Simulation summary

Q: What does MS-PBEl give for CsCl-type CoTi?
A: The density of states within about 0.4 eV of the Fermi level is 0.646 states/eV per atom, the spin polarisation near the Fermi level is 57.51 % and the largest spin moment on one atom is 1.300 μB.